First-principles data

Q: What does r²SCAN+rVV10 give for the reaction InCH3(g) → InCH3* (adsorption of a growth species) on H-covered AlN(000-1) (H on three top atoms in four, 1.00 nm² cell)?
A: The shortest bond from the adsorbed In to the surface's N is 2.41 Å.